Simulation summary

A neutral S vacancy in WMoS2Se2 in P-6m2 (under -1.5% of biaxial strain in the (0001) plane (on the ordered crystal's own axes), 24-atom cell, from the pure elements) was studied in PBE (remark: doubtful: it includes the strain energy of another functional's geometry), where its defect formation enthalpy ΔHf equals 2.8 eV.
Within PBEsol+D3(BJ), a neutral Al_{Ga} center in ordered Ga₀.₅Al₁.₅O₃ in R3 (40-atom cell, from the pure elements) (remark: doubtful: it includes the strain energy of another functional's geometry) is found to have a defect formation enthalpy ΔHf of -3.0 eV.
A neutral Ti_{Sr} center in cubic strontium titanium trioxide in Pm3̄m (40-atom cell, from the pure elements) was studied in MACE-MPA-0+D3(BJ) (machine-learned potential), where its defect formation enthalpy ΔHf equals 4.8 eV.
A neutral In vacancy (site 2 of 2) in In2GaAl2P5 in Cm (30-atom cell, from the pure elements) was studied in r2SCAN, where its defect formation enthalpy ΔHf equals 4.2 eV.
A neutral V_{In} center in ordered Sc₀.₅In₀.₂₅Al₀.₂₅N in Pmm2 (32-atom cell, from the pure elements) was studied in vdW-DF2 (remark: doubtful: it includes the strain energy of another functional's geometry), where its defect formation enthalpy ΔHf equals 2.2 eV.
Within r2SCAN, a neutral V_{Mg} center in wurtzite magnesium monoxide (36-atom cell, Mg-rich) (remark: doubtful: it includes the strain energy of another functional's geometry) is found to have a defect formation enthalpy ΔHf of 9.3 eV.
A neutral Sbᵢ center in ordered Ga₀.₂Al₀.₈Sb in Imm2 (30-atom cell, from the pure elements) was studied in SCAN (remark: doubtful: it includes the strain energy of another functional's geometry), where its defect formation enthalpy ΔHf equals 3.2 eV.
Within revPBE+D3(BJ), a neutral As_{Sb} center in ordered AlAs₀.₅Sb₀.₅ in R3m (28-atom cell, from the pure elements) (remark: doubtful: it includes the strain energy of another functional's geometry) is found to have a defect formation enthalpy ΔHf of -0.7 eV.